DFT results

1. Pb2CdSeTe2 (I4/mmm): DFT-LDA average volume per atom 29.1 Å³ per atom
2. Re3Si (Fm-3m): SevenNet-l3i5 (machine-learned potential) lowest zone-center optical phonon frequency (negative if imaginary) 73.81 cm^-1
3. ScCu4Cd intermetallic (F-43m): r²SCAN average volume per atom 14.2 Å³ per atom
4. MnFe2B4 (Immm): r2SCAN+rVV10 (remark: doubtful) element-resolved orbital moment for the most magnetic element -0.008 Bohr magnetons